PBEsol gives monoclinic YGa2Al3N6 (Cm) an average nearest-neighbor distance at the 4-coordinate Y site of 2.166 Å.
rev-vdW-DF2 predicts that YAl3B2N6 (Cm) has an average nearest-neighbor distance at the 4-coordinate Y site of 2.256 Å.
r2SCAN gives monoclinic Sc3YAl2N6 (Cm) an average nearest-neighbor distance at the 4-coordinate Y site of 2.270 Å.
PBEsol predicts that monoclinic YGaAl6N8 (Pm) has an average nearest-neighbor distance at the 4-coordinate Y site of 2.150 Å.
PBE gives In3YAl2N6 (Cm) an average nearest-neighbor distance at the 4-coordinate Y site of 2.211 Å.
PBE gives monoclinic Ga3YN4 (Cm) an average nearest-neighbor distance at the 4-coordinate Y site of 2.190 Å.
PBEsol gives YGa3Al4N8 (Pm) an average nearest-neighbor distance at the 4-coordinate Y site of 2.154 Å.
PBE predicts that monoclinic YScAl2O6 (P2_1/c) has an average nearest-neighbor distance at the 4-coordinate Y site of 2.223 Å.
PBEsol predicts that monoclinic Ga5YN6 (Cm) has an average nearest-neighbor distance at the 4-coordinate Y site of 2.173 Å.
PBE predicts that YGa2AlN4 (Cm) has an average nearest-neighbor distance at the 4-coordinate Y site of 2.184 Å.
r2SCAN predicts that YGaAl2N4 (Pm) has an average nearest-neighbor distance at the 4-coordinate Y site of 2.193 Å.
PBE predicts that monoclinic GaYN2 (Cm) has an average nearest-neighbor distance at the 4-coordinate Y site of 2.240 Å.
r2SCAN predicts that monoclinic Y3AlN4 (Pm) has an average nearest-neighbor distance at the 4-coordinate Y site of 2.278 Å.
PBE gives monoclinic ScYAl2N4 (Pm) an average nearest-neighbor distance at the 4-coordinate Y site of 2.202 Å.